Computed values

At the r²SCAN level, As substituting for P (8-fold site) in orthorhombic K<sub>2</sub>P<sub>3</sub> (space group Fmmm, #69) (3.33% As doping) (remark: doubtful: the cell isn't fully relaxed) shows a calculated largest energy gap near the Fermi level of 0.905 eV and a calculated energy gap between occupied and unoccupied states of 0.905 eV.